DFT results

A neutral Ga vacancy (site 2 of 4) in InGa4AlP6 (space group Pmm2) (24-atom cell, from the pure elements) was studied in r²SCAN, where its formation energy E$_{f}$ equals 4.8 eV.
A (001) thin film of Au$_{2}$SnBi (film thickness ca. 8 Å, Miller–Bravais indices {10-10} in the hexagonal parent, In substitution at the outermost Bi positions) was studied in TASK, where its density of states N(E) averaged over approximately E$_{F}$ ± 0.2 eV equals 0.415 states/eV per atom.
RuPt$_{6}$Pd (space group P4/mmm) was studied in r²SCAN, where its a-axis lattice constant equals 3.913 Å and its c-axis length equals 7.834 Å.
A (010) film of Tl4InI5 (about 10 Å thick, with Na for the outermost In) was studied in HISS, where its computed min. direct gap equals 2.729 eV.